Calculated properties

Ga2Ge2S5 [Pna21] by r2SCAN => phononic thermal conductivity κph parallel to the crystallographic a axis at room temperature from the BTE at the r2SCAN level 3.56 W/m·K, r2SCAN lattice thermal conductivity κL in the b direction at room temperature from the phonon Boltzmann equation 3.19 W/m·K, c-axis lattice thermal conductivity at room temperature from the Boltzmann transport equation with r2SCAN 2.38 W/m·K, Λ50 at room temperature (phonon BTE, r2SCAN) 73.4 nm, average lattice thermal conductivity κL at room temperature without isotope scattering (Boltzmann transport equation, r2SCAN) 3.10 W/m·K, Γ_4ph/Γ_total of heat-carrying phonons at room temperature (r2SCAN, BTE) 4.8 %
Cd₂TeSe [P4̄m2, #115] by r²SCAN+rVV10 => phononic thermal conductivity κph parallel to the crystallographic a axis at room temperature from the BTE at the r2SCAN level 3.63 W/m·K, r2SCAN lattice thermal conductivity κL in the b direction at room temperature from the phonon Boltzmann equation 3.63 W/m·K, c-axis lattice thermal conductivity at room temperature from the Boltzmann transport equation with r2SCAN 3.48 W/m·K, Λ50 at room temperature (phonon BTE, r2SCAN) 83.8 nm, average lattice thermal conductivity κL at room temperature without isotope scattering (Boltzmann transport equation, r2SCAN) 3.61 W/m·K, Γ_4ph/Γ_total of heat-carrying phonons at room temperature (r2SCAN, BTE) 30.6 %
BeMgTe₂ [I4̄2d, #122] by r²SCAN+rVV10 => phononic thermal conductivity κph parallel to the crystallographic a axis at room temperature from the BTE at the r2SCAN level 15.97 W/m·K, r2SCAN lattice thermal conductivity κL in the b direction at room temperature from the phonon Boltzmann equation 15.97 W/m·K, c-axis lattice thermal conductivity at room temperature from the Boltzmann transport equation with r2SCAN 14.19 W/m·K, Λ50 at room temperature (phonon BTE, r2SCAN) 91.6 nm, average lattice thermal conductivity κL at room temperature without isotope scattering (Boltzmann transport equation, r2SCAN) 17.45 W/m·K, Γ_4ph/Γ_total of heat-carrying phonons at room temperature (r2SCAN, BTE) 14.0 %
Zn2PN3 [Cmc21] by r2SCAN => phononic thermal conductivity κph parallel to the crystallographic a axis at room temperature from the BTE at the r2SCAN level 29.78 W/m·K, r2SCAN lattice thermal conductivity κL in the b direction at room temperature from the phonon Boltzmann equation 26.99 W/m·K, c-axis lattice thermal conductivity at room temperature from the Boltzmann transport equation with r2SCAN 33.85 W/m·K, Λ50 at room temperature (phonon BTE, r2SCAN) 345.4 nm, average lattice thermal conductivity κL at room temperature without isotope scattering (Boltzmann transport equation, r2SCAN) 31.63 W/m·K, Γ_4ph/Γ_total of heat-carrying phonons at room temperature (r2SCAN, BTE) 4.9 %